[r2SCAN+rVV10] wurtzite Al₀.₆₇Sc₀.₃₃N(0001) capacitor with short-circuited Pt(111) electrodes, 8 cation planes thick, ordered alloy with zigzag chains of the rarer cation, fcc Pt strained to fit the film, abrupt single-domain model, with Hf in place of all the outermost cations at its top interface, polarized away from the top interface, planes counted from the interface that the polarization points away from (remark: not checked against measurements): Fermi-level density of states of cation layer 7 = 0.013 per eV per cation, Fermi-level density of states of cation layer 8 = 0.021 per eV per cation
[harmonic transition-state theory on r2SCAN+rVV10//rev-vdW-DF2] reaction HfH(cyclo[CCHCHCHCH])Cp(NH)Cl* → Hf(cyclo[CCHCHCHCH])Cp(NH)Cl* + H* on Hf/N-terminated HfN(100) (remark: the same calculation in rev-vdW-DF2 missed its lab check on barriers; the saddle has no imaginary mode on a rigid slab): log10 of the forward rate constant in s⁻¹ at 200 °C = 2.0, log10 of the forward rate constant in s⁻¹ at 300 °C = 3.8, log10 of the forward rate constant in s⁻¹ at 400 °C = 5.1, log10 of the backward rate constant in site⁻¹ s⁻¹ at 300 °C and unit coverages = 9.7